Simulation summary

hybrid DFT (HSE06) predicts that Na_i diffusion in In2O3 (Ia-3, cubic) (bixbyite, singly positive) has a migration barrier (in all three dimensions) of 1.14 eV. hybrid DFT (HSE06) predicts that Ag_i diffusion in SnO2 (P42/mnm, tetragonal) (rutile, singly positive) has a migration barrier (along [0 0 1]) of 0.12 eV. CCSD(T) embedded in RPA+ predicts that Co_i diffusion in ZrHfO4 (ordered ferroelectric, triply positive) (remark: At the highest saddle the closed shell isn't the lowest electronic state; If the spin changes on the way, to 2 unpaired electrons, the barrier in r2SCAN in the smaller cell could be as low as 3.18 eV; If the spin changes on the way, to 4 unpaired electrons, the barrier in r2SCAN could be as low as 2.86 eV; If the spin changes on the way, to 4 unpaired electrons, the barrier in HSE06 could be as low as 2.88 eV; this method missed its lab check) has a migration barrier (along [1 0 0]) of 3.77 eV. DFT (r2SCAN) gives vacancy-assisted diffusion of substitutional In on Cu sites in Cu (Fm-3m, cubic) (fcc) a migration barrier (in all three dimensions) of 0.85 eV, a top of the highest hop in which the guest moves of 0.43 eV, an activation energy of diffusion of 1.69 eV, a vacancy formation energy of 1.18 eV and a solute-vacancy binding energy (positive if they attract) of 0.34 eV. Experimentally, Cu (phase not stated) has an activation energy of diffusion of 1.96 eV (for In, 949 to 1119 K, interdiffusion, dilute limit).